Simulation summary

DFT (r2SCAN) gives the (111) BaCa$_{7}$F$_{16}$ surface (Fm$\bar{3}$m) an E$_{surf}$ of 0.43 J/m^2.
DFT (r2SCAN) gives the (001) Li$_{4}$SrN$_{2}$ surface (I4$_{1}$/amd) an E$_{surf}$ of 0.61 J/m^2.
DFT (r2SCAN) predicts that the (211) BiPtSe surface (P2$_{1}$3) has an E$_{surf}$ of 0.59 J/m^2.
DFT (r2SCAN) gives the (01$\bar{1}$2) Cu$_{8}$Al$_{7}$BO$_{16}$ surface (R$\bar{3}$m) an E$_{surf}$ of 0.55 J/m^2.
DFT (r2SCAN) gives the (10-17) surface of Hf5Sn2 (P-3m1) an E$_{surf}$ of 1.60 J/m^2.
r²SCAN+rVV10 predicts that the (11$\bar{2}$6) SeF$_{6}$ surface (R$\bar{3}$) has an E$_{surf}$ of 0.12 J/m^2.
DFT (r2SCAN) predicts that the (0001) surface of Sc6TeO12 (R-3) has an E$_{surf}$ of 0.98 J/m^2.
DFT (r2SCAN) gives the (112) surface of Hf2In (I4/mcm) an E$_{surf}$ of 1.49 J/m^2.
r²SCAN+rVV10 gives the (111) Ag$_{3}$BiSe$_{4}$ surface (C2/m) an E$_{surf}$ of 0.58 J/m^2.
r²SCAN+rVV10 predicts that the (10$\bar{1}$4) Hg$_{2}$TeSe surface (R3m) has an E$_{surf}$ of 0.22 J/m^2.
r²SCAN+rVV10 gives the (111) Ag$_{2}$CuGeSe$_{4}$ surface (I$\bar{4}$2m) an E$_{surf}$ of 0.52 J/m^2.
r²SCAN+rVV10 gives the (100) Mg$_{3}$ZnTe$_{4}$ surface (P$\bar{4}$3m) an E$_{surf}$ of 0.62 J/m^2.
DFT (r2SCAN) predicts that the (110) Sb$_{3}$O$_{7}$F surface (Cmmm) has an E$_{surf}$ of 0.67 J/m^2.
DFT (r2SCAN) predicts that the (010) surface of BiTaO4 (P-1) has an E$_{surf}$ of 0.67 J/m^2.
r²SCAN+rVV10 predicts that the (13-1) surface of MnAsS3 (C2/m) has an E$_{surf}$ of 0.56 J/m^2.
DFT (r2SCAN) gives the (103) TaVW surface (I4mm) an E$_{surf}$ of 2.91 J/m^2.